Simulation summary

r2SCAN+SOC predicts that PtCu2Zn3 (P4/mmm, no. 123) (on the lattice of PtAu2Zn3) has a theoretical band gap of 0.00 eV.
r2SCAN+rVV10 predicts that TaNbO2Br4I2 (Cm, no. 8) has a theoretical band gap of 1.17 eV.
r²SCAN predicts that Li2Ga2SeSTe2 (P1, no. 1) has a theoretical band gap of 2.45 eV.
HISS predicts that Li7TaO6 (R3, no. 146) (+1.2% biaxial strain in the (0001) plane) has a theoretical band gap of 6.92 eV.